We ran DFT (r2SCAN) on a vacancy of Ca next to interstitial H in CaF2 (space group Fm-3m) (charge -1, atom: Ca with 8 F at 2.25 to 2.41 Å, 3.8 Å from the defect) and found that its ground-state q_Bader(Ca) is 1.69 e and its defect-induced change in the Bader charge on calcium is 0.00 e.